DFT results

We ran DFT-PBEsol on TiNbRu2 (P4/mmm) (+2% biaxial strain in the (001) plane, other dimensions held) and found that its mean nearest-neighbour distance is 2.716 Å, its distance from titanium to the closest atom in its first coordination shell is 2.716 Å and its first-shell Ti bond distance (max.) is 2.716 Å. We ran DFT (LDA) on BiRuO3 (R3c) (+1.6% biaxial strain in the (0001) plane) and found that its DOS near E$_F$ (about ±0.2 eV) is 0.634 states/eV per atom, its energy difference ΔE with respect to the unstrained lattice is 7.696 meV atom⁻¹ and its average in-plane stress (tensile positive) is 6.367 GPa. When GaVCGe (P3m1) is calculated with PET-OMat-S (machine-learned potential), the volume is 15.5 A^3/atom. We ran DFT-PBE on ordered Hf$_{0.4}$Zr$_{0.6}$N (R$\bar{3}$m) (-3% equibiaxial strain in (0001)) and found that its unit-cell parameter a is 3.136 Å, its c lattice constant is 40.65 Å, its density is 10.08 g cm⁻³, its mean nearest-neighbour distance is 2.247 Å, its distance from zirconium to the closest atom in its first coordination shell is 2.264 Å and its first-shell Zr bond distance (max.) is 2.298 Å.